Calculated properties

compound	functional	remark	result
Rh(PF3)2_ads on rhodium (211)	r²SCAN+rVV10//rev-vdW-DF2	the same calculation in rev-vdW-DF2 missed its lab check; some starts fell apart, so it may be short-lived; the slab's lower magnetic state isn't used	formation energy (against Rh(s), HF(g), PH3(g) and H2(g)) -6.75 eV
RuH2(PF3) adsorbed on Al-terminated RuAl(100)	r²SCAN+rVV10//rev-vdW-DF2	the same calculation in rev-vdW-DF2 missed its lab check	formation energy (against Ru(s), HF(g), PH3(g) and H2(g)) -3.62 eV